Computed values

rev-vdW-DF2 gives ordered WS₁.₅Se₀.₅ [#8] (biaxially strained by +2.4% in the (100) plane, cell otherwise fixed) a hole mass (harmonic mean over directions) of 0.677 m_e, an energy relative to the unstrained cell of 17.26 meV/atom and a mean in-plane stress, positive in tension of 6.049 GPa.

PBEsol gives Ta₃Os [#223] (uniaxial [110] strain of +0.75%) a volume of 16.8 Å³/atom.

PBEsol predicts that NdPd₂Sn₂ [#139] (-3% strain along [100], no Poisson relaxation) has a mean distance to the nearest neighbour of 2.767 Å, a shortest distance from Nd to its first shell of neighbours of 3.442 Å and a longest distance from Nd to its first shell of neighbours of 3.575 Å.

HSE06 predicts that ordered In₀.₅Al₀.₅P₀.₅Sb₀.₅ [#26] has a computed band gap of 1.05 eV.

SevenNet-0 (machine-learned potential) gives CoRh₄ [#87] a volume of 13.6 Å³/atom.

PBEsol predicts that Pd3Co2 [Cmmm] has a bulk modulus of 207 GPa.

HSE06 predicts that melilite-type Ba₂CdGe₂O₇ has a computed smallest direct gap of 4.747 eV.

v2-sregTM predicts that BSe [#225] has a density of states within about 0.2 eV of the Fermi level of 0.256 states/eV per atom and a mean Fermi velocity of 14.88 10⁵ m/s.

PBEsol+DMFT gives MnGa₂ [#123] a largest lasting moment of a d shell in the paramagnet of 1.511 μB, a largest instantaneous moment of a d shell of 2.408 μB and a mass enhancement of the quasiparticles of 3.429.

PBEsol gives CrInTe₄ [#10] a net magnetic moment of 0.00 μB/atom.

rMS-RPBEl gives MnTaSe₃ [#11] a density of states within about 0.2 eV of the Fermi level of 0.495 states/eV per atom and a largest spin moment on one atom of 3.696 μB.

PET-OMAD-S (machine-learned potential) predicts that La₄Sn₃ [#148] (remark: doubtful: it relaxed to a cell whose proportions differ from the given one's by over 8%) has a shear modulus (Hill average) of 14.84 GPa, a Young's modulus (Hill average) of 40.06 GPa, an elastic constant C11 of 79.63 GPa, an elastic constant C12 of 34.41 GPa, an elastic constant C13 of 38.61 GPa and an elastic constant C33 of 42.57 GPa.

AM05 gives NiAu₃In [#107] (biaxially strained by +2% in the (100) plane, cell otherwise fixed) a density of states within about 0.2 eV of the Fermi level of 0.613 states/eV per atom.

PET-MAD-S 1.6 (machine-learned potential) predicts that eta-AuSn₄ [#68] (-1% isotropic strain within the (001) plane) has an energy relative to the unstrained cell of 1.337 meV/atom and a mean in-plane stress, positive in tension of -0.846 GPa.

r²SCAN predicts that Sr₃Ge₂O₇ [#139] (uniaxial [110] strain of -3%) has a lattice constant a of 3.776 Å, a lattice constant c of 20.19 Å, a density of 6.004 g/cm³, a mean distance to the nearest neighbour of 2.063 Å, a shortest distance from O to its first shell of neighbours of 1.888 Å and a longest distance from O to its first shell of neighbours of 1.937 Å.

PBEsol gives Au₄Ag₄Si [#139] a density of states within about 0.2 eV of the Fermi level of 0.290 states/eV per atom.